First-principles data

formula	symmetry	functional	atomic volume [Å³ per atom]
AlB2Ir2Mn4	Cmmm, No. 65	r2SCAN meta-GGA	12